{"formula": "Ru", "sg": "P63/mmc", "case": "Al-B pair (Al on Ru's site and interstitial B), 96-site supercell, 3.31 Å apart, sharing 3 host neighbours, B beside 6 Ru", "xc": "r²SCAN", "remark": "not checked against measurements; the interaction reaches far, so further shells and periodic images may matter", "binding energy (positive for attraction) [eV]": 0.137}
{"formula": "Cu", "sg": "#225", "case": "Mn–Mn solute pair (both atoms on Cu lattice sites), 108-site supercell, r = 4.39 Å, lattice-site spacing 4.37 Å, 2 shared neighbours of the host, ↑↑ moments", "xc": "PBEsol on rescaled r²SCAN geometries", "remark": "the same calculation in r2SCAN missed its lab check on indium's pairs in Cu and Ag", "binding energy (positive for attraction) [eV]": 0.047}
{"formula": "Rh", "sg": "#225", "case": "substitutional-interstitial Ru-O pair (Ru on the Rh site), 108-site supercell, pair separation 4.20 Å, 1 common host neighbor, O coordinated by 4 Rh", "xc": "RPBE on rescaled r²SCAN geometries", "remark": "not checked against measurements", "binding energy (positive for attraction) [eV]": 0.038}
{"formula": "Mo", "sg": "Im-3m", "case": "O-P pair (interstitial O and P on Mo's site), 108-site supercell, 1.81 Å apart, sharing no host neighbours, O beside 5 Mo", "xc": "r²SCAN", "remark": "not checked against measurements; the interaction reaches far, so further shells and periodic images may matter", "binding energy (positive for attraction) [eV]": 0.772}